Simulation summary

HSE06 run on orthorhombic Cd2Hg3S3Se2 (space group Imm2), Sb replacing Se (Sb_Se) (site 2 of 2), 1/6 substitution finished: calculated E_LUMO − E_HOMO = 0.000 eV, total spin magnetic moment of the cell = 1 μ_B, highest spin moment of any atom = 0.264 μ_B